{"formula": "aqueous [Ce(C2H4NO2)2(OH)(H2O)3]", "case": "dodecahedral, doublet, ligand bound by 2 amine N and 2 carboxyl O; ligand, in any protonation state: glycinate", "xc": "ωB97M-V/SMD//B3LYP-D4 with no outer waters", "highest WBI among the Ce–H2O bonds": 0.27}